1. AuCa2ClO2 in No. 166, under biaxial strain of +2% in the (0001) plane, other dimensions fixed: rSCAN energy relative to the unstrained cell 6.768 meV/atom, mean in-plane stress, positive in tension 2.907 GPa
2. Bi2FeLa6 in No. 189: PBEsol+DMFT computed band gap 0.00 eV
3. Pt7Ni2 in P-31m, spins ferromagnetic: MS-PBEl magnetic moment 0.41 μB/atom
4. Cs2H2Te in No. 15: DFT-HSE06 lattice constant a 11.11 Å, lattice constant b 6.302 Å, lattice constant c 10.98 Å, density 3.650 g/cm³, mean distance to the nearest neighbour 2.535 Å, β of the conventional cell 110.7 °
5. HgInPTe in No. 160: DFT-PBEsol formation energy -0.12 eV/atom
6. As2Ga3P in No. 119: PET-OMAD-S (machine-learned potential) (remark: without LO-TO splitting) highest zone-center phonon 341 cm-1
7. Ni5Ru4 in No. 139: SevenNet-l3i5 (machine-learned potential) bulk modulus 204 GPa
8. Mo6Ta in No. 69: HISS (remark: doubtful) energy relative to the I4/mmm structure 71.26 meV/atom
9. Cu4IrMo in No. 216: DFT-r2SCAN bulk modulus 234 GPa
10. mu-Fe7Mo6: PBEsol+DMFT computed band gap 0.00 eV
11. CsAlSe2 in C2/c: DFT-PBEsol volume 33.3 Å³/atom
12. NbO6VZn in No. 8, uniaxial [100] strain of +1%: DFT (LDA) hole mass (harmonic mean over directions) 1.845 m_e